Q: What does r2SCAN give for sigma-9 (114)[1-10] symmetric tilt grain boundary in bcc Mo containing F (replacing molybdenum 1.4 Å from the grain-boundary plane, one solute atom for every 0.84 nm²) (remark: this method missed its lab check; the solute relaxes over 1 Å off that site)?
A: The E_seg relative to a substitutional site in bulk Mo (negative if bound) is -1.79 eV.